Relaxed structures from a DFT study of an ordered alloy with Ga on 1 of 16 Si sites in Si (Fd-3m); neutral Si15Ga cell of symmetry F-43m, in shear on (111) along [11-2]

They can include metastable forms, forms that only their symmetry keeps from distorting, and reference structures, such as a clean host or a free molecule. Many lattices were held, and may come from another functional.

The crystal with its guest (Si15Ga), relaxed in r2SCAN with the lattice free:
{"group": "R3m", "cell": {"a": 7.717, "c": 18.901}, "sites": [["Ga", "3a", 0, 0, 0], ["Si", "3a", 0, 0, 0.126], ["Si", "3a", 0, 0, 0.5], ["Si", "3a", 0, 0, 0.625], ["Si", "9b", 0.0013, 0.5007, 0.9997], ["Si", "9b", 0.1667, 0.3334, 0.4583], ["Si", "9b", 0.1673, 0.3346, 0.8337], ["Si", "9b", 0.168, 0.336, 0.958]]}
